DFT results

hybrid DFT (HSE06) gives a neutral O vacancy (VO) (site 4 of 4) in monoclinic BiGdO3 (Cm) (30-atom simulation cell, with respect to the elemental phases) (remark: doubtful: it includes the strain energy of another functional's geometry) a defect formation enthalpy ΔHf of 3.90 eV.

DFT (PBEsol) predicts that a neutral O vacancy (VO) (site 1 of 2) in monoclinic CrHO2 (Cc) (32-atom simulation cell, with respect to the elemental phases) (remark: doubtful: it relaxed to a cell whose proportions differ from the given one's by over 8%) has a defect formation enthalpy ΔHf of 4.30 eV.

DFT (r2SCAN) gives a neutral Sc vacancy (site 2 of 2) in Sc3ZrPd12 (P4/mmm) (32-atom cell, from the pure elements) a defect formation enthalpy ΔHf of 5.04 eV.

DFT (r2SCAN) gives a neutral Xe interstitial in Y3Fe4Si4 (I-43m) (33-atom cell, from the pure elements) a defect formation enthalpy ΔHf of 9.36 eV.

rev-vdW-DF2 gives a neutral Se vacancy (VSe) (site 2 of 3) in monoclinic As2Se3 (C2/m) (30-atom cell, As-rich growth conditions) (remark: doubtful: the cell's symmetry or starting geometry may have kept it from a lower structure) a defect formation enthalpy ΔHf of 1.05 eV.

DFT (r2SCAN) predicts that a neutral Hf self-interstitial (Hf_i) in orthorhombic Hf2N3Sr (Immm) (30-atom simulation cell, with respect to the elemental phases) has a defect formation enthalpy ΔHf of 6.02 eV.

DFT (r2SCAN) predicts that a neutral H interstitial defect (H_i) in orthorhombic GaIn7Sb8 (Pmm2) (32-atom simulation cell, with respect to the elemental phases) (remark: doubtful) has a defect formation enthalpy ΔHf of 1.16 eV.

SevenNet-0 (machine-learned potential) gives a neutral Te vacancy (VTe) (site 5 of 5) in tetragonal La4SbTe7 (P-4m2) (24-atom simulation cell, with respect to the elemental phases) a defect formation enthalpy ΔHf of 2.49 eV.